Simulation summary

When Al1 Hf2 Pt2 Sb1 (space group I-42d, No. 122) is calculated with revPBE0, the V/N is 21 Å³ per atom.
When ordered Zn0.4Cd0.6S0.4Te0.6 (space group Imm2, No. 44) is calculated with PBEsol, the B_0 is 51 GPa.
When Ga2 Mn1 Ni3 (space group P-3m1, No. 164) is calculated with AM05, the magnetic moment is 0.7 Bohr magnetons per atom.
When Ag1 Cu1 Sn1 (space group R-3m, No. 166) is calculated with r2SCAN, the E_form is 0.1 eV per atom.
When Co3Si2 (space group R-3m) is calculated with HSE06, the magnetic moment is 0.8 Bohr magnetons per atom.
When Hf1 Mo1 Rh1 Zr1 (space group F-43m, No. 216) is calculated with HSE06, the E_form is -0.6 eV per atom.
When B2 N1 Sb1 (space group R3m, No. 160) is calculated with HSE06, the V/N is 12 Å³ per atom.
When SrLa2Ga3 (space group P4/mmm) is calculated with MACE-MPA-0 (machine-learned potential), the E_form is -0.5 eV per atom.
When Li1 Se2 Zr1 (space group P-3m1, No. 164) (under uniaxial strain of +1.5% in the [0001] direction) is calculated with r2SCAN, the N(E) within ~0.2 eV of E_F is 0.405 states/eV per atom, the avg. Fermi velocity v_F is 5.161 10⁵ m/s, the strain energy per atom is 1.203 meV/atom and the longitudinal stress in uniaxial tension (+) or compression (−) is 1.256 GPa.
When Ag1 Cd2 Zn1 (space group P4mm, No. 99) is calculated with PET-MAD-S 1.6 (machine-learned potential) (remark: doubtful: it relaxed to a cell whose proportions differ from the given one's by over 8%), the single-crystal elastic constant C44 is 6.94 GPa, the Voigt-Reuss-Hill Poisson ratio ν_VRH is 0.435, the speed of sound (longitudinal, polycrystalline) is 3.016 km/s, the v_t (polycrystal) is 1.024 km/s and the Debye temperature from elastic constants is 131.4 K.
When RuNiCu (space group P4mm) is calculated with HSE06 (remark: doubtful: it relaxed to a cell whose proportions differ from the given one's by over 8%), the V/N is 13 Å³ per atom.
We ran PBEsol on C1 N3 Nb4 (space group Pmm2, No. 25) and found that its B_0 is 324 GPa.
When Br6 Na2 Te1 (space group Fm-3m, No. 225) is calculated with rSCAN, the theoretical E_g^dir is 2.339 eV.
We ran SCAN on ordered RbGaSi0.5Ge0.5 (space group P-6m2, No. 187) and found that its V/N is 29 Å³ per atom.
We ran r2SCAN on 4H-silicon carbide (space group P63mc, No. 186) (P = 5 GPa) and found that its shear modulus (VRH average) is 208.2 GPa, its Young's modulus E in the Hill approximation is 487.5 GPa, its single-crystal elastic constant C11 is 554.6 GPa, its single-crystal elastic constant C12 is 126.5 GPa and its single-crystal elastic constant C13 is 62.25 GPa. As measured, SiC (4H, P63mc) has a Young's modulus of 480 GPa (single crystal, 298 K, p-type layer, doubly-clamped beams, resonant beam frequency). As measured, SiC (hexagonal (4H, 6H), P63mc) at ambient pressure has a C11 of 502 GPa (single crystal, one value given for both 4H and 6H), a C12 of 95 GPa (single crystal, one value given for both 4H and 6H) and a C13 of 56 GPa (single crystal, one value given for both 4H and 6H). As measured, SiC (α, P63mc) at ambient pressure has a shear modulus of 178 GPa (ceramic, 298 K, sintered).
When Cd5S4Se (space group Cm) (+3% uniaxial strain along [010]) is calculated with PBEsol, the lowest zone-centre optic mode frequency (negative when imaginary) is 42.08 cm-1.
We ran PET-OMAD-S (machine-learned potential) on ordered ZnS0.25Se0.5Te0.25 (space group I-42m, No. 121) and found that its shear modulus (VRH average) is 27.35 GPa, its Young's modulus E in the Hill approximation is 71.40 GPa, its single-crystal elastic constant C11 is 83.86 GPa, its single-crystal elastic constant C12 is 49.29 GPa, its single-crystal elastic constant C13 is 50.26 GPa and its single-crystal elastic constant C33 is 82.57 GPa.
When P1 Sc4 Te4 (space group C2/m, No. 12) is calculated with r2SCAN, the mean P-site bond distance (CN = 6) is 2.694 Å.
We ran r2SCAN on B3 Ga1 P4 (space group Cm, No. 8) and found that its calculated Vickers hardness (empirical relation) is 17.97 GPa, its speed of sound (longitudinal, polycrystalline) is 9.279 km/s, its v_t (polycrystal) is 5.884 km/s and its Debye temperature from elastic constants is 806.1 K.
When NbSnS2Se2 (space group P-3m1) (-1.2% biaxial strain in the (0001) plane) is calculated with rVV10, the V/N is 23 Å³ per atom.
When In2 S8 Zn5 (space group I-4m2, No. 119) is calculated with PBEsol, the hole effective mass (harmonic mean over directions) is 0.463 m0, the shear modulus (VRH average) is 27.51 GPa, the Young's modulus E in the Hill approximation is 71.30 GPa, the single-crystal elastic constant C11 is 102.8 GPa, the single-crystal elastic constant C12 is 24.39 GPa and the single-crystal elastic constant C13 is 47.13 GPa.
When In3 Nb1 Te2 (space group I4/mmm, No. 139) is calculated with PBEsol, the E_form is 0.3 eV per atom.
We ran SevenNet-0 (machine-learned potential) on Ni1 Rh1 Ru1 (space group I4mm, No. 107) and found that its shear modulus (VRH average) is 61.37 GPa, its Young's modulus E in the Hill approximation is 170.1 GPa, its single-crystal elastic constant C11 is 397.9 GPa, its single-crystal elastic constant C12 is 151.5 GPa, its single-crystal elastic constant C13 is 207.8 GPa and its single-crystal elastic constant C33 is 305.1 GPa.
When Al2BAs3 (space group Imm2) (+1% biaxial strain in the (100) plane) is calculated with HSE03, the V/N is 20 Å³ per atom.